Sc7GaN8 (P4/mmm)
functional: HSE06
energy of formation: -1.83 eV per atom

LaGdCo6B4 (lanthanum gadolinium cobalt boride) (P6/mmm, No. 191)
functional: r²SCAN
remark: doubtful
energy of formation: -0.32 eV per atom

SnPbTi2O6 (tin lead titanium oxide) (I4mm, No. 107)
functional: r²SCAN
hole mass (harmonic mean over directions): 0.645 m_e
shear modulus (Hill average): 43.71 GPa
Young's modulus (Hill average): 109.9 GPa
highest zone-centre vibration of the computed cell: 842.3 cm⁻¹
energy of mixing from PbTiO3 and SnTiO3 in the P4mm structure: -2.940 meV/atom

BaCa2I6 (barium calcium iodide) (R-3m, No. 166)
functional: r²SCAN+rVV10
hole mass (harmonic mean over directions): 0.874 m_e

Fr2MnI2Cl4 (I4/mmm), +0.5% biaxial strain in the (001) plane
functional: PBEsol
remark: without LO-TO splitting
top optical phonon: 339 cm⁻¹

TaRh2Ga (P4/mmm), on the lattice of VRh2Ga
functional: AM05
density of states within about 0.2 eV of the Fermi level: 0.420 states/eV per atom
mean Fermi velocity: 6.849 10⁵ m/s

Zr2VS2Se4 (P3m1)
functional: r²SCAN+D3(BJ)
density of states within about 0.2 eV of the Fermi level: 0.249 states/eV per atom
spin polarisation near the Fermi level: 71.65 %
largest spin moment on one atom: 1.434 μB

Ti3Ge (titanium germanide) (I4/mmm, No. 139)
functional: r²SCAN
lattice constant a: 3.873 Å
lattice constant c: 8.568 Å
density: 5.589 g/cm³
mean distance to the nearest neighbour: 2.738 Å